DFT results

Crystal & Symmetry & Case & measured & Method & Remark & Result \\
\hline
Rb$_4$Br$_3$Cl & Pm$\bar{3}$m & - & - & PET-OMAD-S (machine-learned potential) & - & frequency of the lowest Γ-point optical mode (negative values denote imaginary frequencies) 33.25 1/cm \\
CaPbF$_4$ & R$\bar{3}$m & - & - & DFT (PBE) & without LO-TO splitting & top zone-centre optical mode 307 1/cm \\
vacancy-ordered double perovskite cesium hexachlorostannate & Fm$\bar{3}$m & -1% equibiaxial strain in (001) & - & PET-OMAD-S+D3(BJ) (machine-learned potential) & - & frequency of the lowest Γ-point optical mode (negative values denote imaginary frequencies) 55.29 1/cm \\
tetragonal SRO & I4/mcm & ε_[100] = -1.2%, uniaxial & unstrained SrRuO3 (Pnma): saturation moment per atom = 0.32 μB & DFT (PBEsol) & - & net magnetization 0.32 μ_B/atom \\
VTeF$_2$ & P4/mmm & in the unit cell of TaTeF$_2$ & - & WC & - & net magnetization 0.30 μ_B/atom \\
Mn$_6$AgZnN$_2$ & P4/mmm & ε_[110] = +3%, uniaxial & - & LAK & - & net magnetization 1.95 μ_B/atom \\
yttrium tantalate (YTaO$_4$) & P$\bar{4}$m2 & - & - & DFT (PBE) & doubtful & average electron effective mass 0.71 mₑ \\
Pt$_3$Se$_4$Te$_2$ & - & nanosheet, strained -1% along both in-plane axes & - & DFT (PBE) & - & electronic density of states near the Fermi level (within about 0.2 eV) 0.258 states/eV per atom \\